Simulation summary

r2SCAN predicts that CdGa2SiN4 [I-42m] (at 10 GPa) (remark: without LO-TO splitting) has an ω_max(Γ) of 878 cm⁻¹.